DFT results

bare Ru(0001) versus amorphous Si3N4 with 4.3 NH2 and 4.3 NH per nm², initial uptake of bis(acetylacetonato)dioxomolybdenum with no inhibitor, precursor at 10 Pa by transition-state theory on rev-vdW-DF2//r2SCAN+rVV10 (no better than guessing on published processes) (remark: this method missed its lab check on sticking probabilities; first steps on ideal surfaces, not a film's selectivity; one patch of a glass that a learned potential made; the slab has a lower form; this approach missed its lab check on selectivity; uptake on Ru(0001) may be too high; uptake on Si3N4 may be too low) → log10 of the uptake rate on Ru(0001) over that on Si3N4 (150 °C) 3.0, log10 of the uptake rate on Ru(0001) over that on Si3N4 (250 °C) 3.8, log10 of the uptake rate on Ru(0001) over that on Si3N4 (350 °C) 4.2